First-principles data

PBEsol on rescaled r²SCAN geometries run on tantalum carbide (TaC) [Fm-3m] (remark: not checked against measurements) finished: bulk ballistic conductance per unit area along [1-10] at 300 K = 1.08 ×10¹⁵ S/m²